Computed values

Calculations on Sc2AsS in I41/amd with DFT-r2SCAN yield a mean atomic volume of 19 A^3/atom.

With DFT-HSE06, we obtain for Bi2MgS4 in No. 12 a mean atomic volume of 27 A^3/atom.